{"formula": "electron-impact ion-pair formation from gas-phase HNSi giving SiN⁺ and H⁻", "case": "parent molecule: iminosilylene", "xc": "B2GP-PLYP-D3(BJ)//ωB97X-D3(BJ)", "remark": "not checked against measurements", "E_th (thermochemical, 0 K) [eV]": 14.86}
{"formula": "ordered Hf₀.₅Zr₀.₅O₂", "sg": "Pc, monoclinic", "case": "Mg_Hf–V_O complex, polar orthorhombic phase, Hf and Zr in alternate (001) planes, charge -2, on the O site with 2 Hf at 2.13 to 2.25 Å and 2 Zr at 2.13 to 2.26 Å", "xc": "r2SCAN", "remark": "such values missed their lab check", "ΔE_B(O 1s) w.r.t. perfect bulk (initial-state approx., 1 atom, 3.2 Å from defect center) [eV]": -0.62, "ΔE_B(O 1s) w.r.t. perfect bulk (initial-state approx., 1 atom, 3.3 Å from defect center) [eV]": -0.11, "ΔE_B(O 1s) w.r.t. perfect bulk (initial-state approx., 1 atom, 3.5 Å from defect center) [eV]": -0.25, "ΔE_B(O 1s) w.r.t. perfect bulk (initial-state approx., 1 atom, 3.7 Å from defect center) [eV]": -0.19, "ΔE_B(O 1s) w.r.t. perfect bulk (initial-state approx., 1 atom, 4.3 Å from defect center) [eV]": -0.34}
{"formula": "a 3-atom Ir cluster on Ru(0001)", "case": "lowest heaped or upright form", "xc": "r²SCAN+rVV10", "r_min(Ir-Ir) within the cluster [Å]": 2.36, "shortest distance to a surface Ru atom [Å]": 2.41, "net Bader charge of the cluster [e]": -0.55, "sum of the Hirshfeld spin moments of the cluster atoms [μB]": 0.0, "adhesion energy from a single-point free-cluster reference at the supported geometry (positive if bound) [eV]": 9.99}
{"formula": "RuAl(001)/KNbO₃(001)/RuAl(001) capacitor (P4mm film, Ru-terminated electrodes) under short-circuit boundary conditions", "case": "17 cation planes thick, ending in KO, CsCl-type RuAl strained to fit the film, abrupt single-domain model", "xc": "r²SCAN+rVV10", "remark": "the same calculation in HSE06 missed its lab check; the electrode is strained by up to 5.8%; sensitive to the k-mesh; carriers spilled into the film in r2SCAN+rVV10, so barriers and fields reflect a pinned band edge, not the interface", "electron Schottky barrier height with polarization pointing away from the interface [eV]": 0.10, "electron Schottky barrier height with polarization pointing toward the interface [eV]": -0.34, "hole injection barrier at the electrode from which the polarization points away [eV]": 1.88, "E_F − E_V at the interface that the polarisation points towards [eV]": 2.32}